Simulation summary

At the r²SCAN level, iridium in an interstitial position ($\mathrm{Ir_{i}}$) in monoclinic HfO$_2$ (net spin 0 μB at charge +3 and 1 μB at charge +2) (remark: a lower electronic state was found; the host also self-traps holes; such energies were too low in their lab check) shows a vertical optical ionization energy, hole to the valence band, initial charge state +3 of 3.50 eV.